Computed values

Si dangling bond with mixed back-bonding (two C, one N) near nitrided-SiO2-covered 4H-SiC(11-20), 0.6 Å into the 4H-SiC from interface 2, total charge +1, reaction: Si-H + H in a bond of the channel → bare Si + H2 | HISS (remark: one path at one site in one model; the bonds that change differ from those named; the same calculation in HSE06 missed its lab check) | energy of the initial state relative to the neutral dangling bond alone, H2 in the gas and a hole at the valence edge of 4H-SiC -1.80 eV | energy of the transition state relative to the neutral dangling bond alone, H2 in the gas and a hole at the valence edge of 4H-SiC -0.74 eV | energy of the final state relative to the neutral dangling bond alone, H2 in the gas and a hole at the valence edge of 4H-SiC -1.87 eV
•Si≡C3 defect near the Al2O3/4H-SiC(0001) interface, 0.8 Å into the 4H-SiC from interface 1, the Si face, (0001), of 4H-SiC against Al2O3, total charge +1, reaction: Si-H + H on an anion → bare Si + H2 | r2SCAN (remark: one path at one site in one model; the same calculation in HSE06 missed its lab check) | energy of the initial state relative to the neutral dangling bond alone, H2 in the gas and a hole at the valence edge of 4H-SiC -2.80 eV | energy of the transition state relative to the neutral dangling bond alone, H2 in the gas and a hole at the valence edge of 4H-SiC -1.25 eV | energy of the final state relative to the neutral dangling bond alone, H2 in the gas and a hole at the valence edge of 4H-SiC -1.29 eV